compound; method; remark; result
rhombohedral Al2O3(01-12) on tetragonal MoO2(001); r2SCAN+rVV10; this method missed its lab check; electronic permittivity of the film along the normal 3.11
a-Al0.9Sc0.1O1.5 on top of Ge; dielectric-dependent PBE0; "a learned potential made the glass; this method failed its lab check"; calculated insulator gap 7.001 eV
Cr on top of AlGaAs2(001); r2SCAN with HSE06 band edges; "this method failed a lab check: a barrier's change between two contacts on one III–V crystal; this method failed a lab check: a barrier's change between two nitrides or other such compounds on Si or Ge"; "electron barrier 0.93 eV; hole barrier 0.81 eV"
cubic RbBr(110) on cubic InAs(110); r2SCAN+rVV10; -; "work of separation 0.25 J/m²; shortest distance across 2.77 Å; interface dipole -0.95 eV"
largely disordered Cr3Ca on amorphous HfO2; r2SCAN with HSE06 band edges; "a learned potential made the glass; doubtful"; hole barrier 4.432 eV
PbTiO3/KTaO3 on SrTiO3(001); a dielectric-dependent hybrid + SOC; this method failed a lab check: barrier for electrons; electron barrier from the first layer into the second 0.133 eV
tetragonal SrWO4(001)/orthorhombic Gd3NbO7(010); r2SCAN+rVV10 with HSE06 band edges; 4f levels left out; "valence offset (film less substrate) -1.83 eV; conduction offset (film less substrate) -0.14 eV"
film of hexagonal Ti2AlC(0001) on hexagonal ZnO(10-10); r2SCAN+rVV10 with HSE06 band edges; this method failed a lab check: a barrier's change between two metals on one substrate; "electron barrier 0.02 eV; hole barrier 2.50 eV"
P63/mmc Ru(0001) on Pnma Sb2Se3(100); r2SCAN+rVV10; this method failed a lab check: work of separation; work of separation 2.21 J/m²
PtSeS/MoTeS bilayer; r2SCAN+rVV10 with HSE06 band edges; -; electron barrier from the lower sheet into the upper 0.115 eV
Pnma LaYO3(100) on F-43m NbFeSb(110); r2SCAN+rVV10 with HSE06 band edges; -; "valence offset (film less substrate) -3.30 eV; conduction offset (film less substrate) 1.80 eV"
Tl(0001)–TaN(110) (rock salt structure) interface; r2SCAN+rVV10; -; spacing 2.42 Å
monoclinic Nb2O5(001)/orthorhombic Ag2GeS3(100); r2SCAN+rVV10 with HSE06 band edges; -; "valence offset (film less substrate) -2.67 eV; conduction offset (film less substrate) -0.19 eV"
rhombohedral LaAlO3(10-14) (distorted by relaxation) on rutile RuO2(100); r2SCAN+rVV10; this method missed its lab check; electronic permittivity of the film along the normal 4.42
tetragonal TiAl(110) on rhombohedral Ba3Nb2O8(01-12); r2SCAN+rVV10; -; "shortest distance across 1.92 Å; interface dipole 1.86 eV"
TaSi2 on top of 6H-SiC(000-1); DFT-r2SCAN; -; interface energy 2.68 J/m²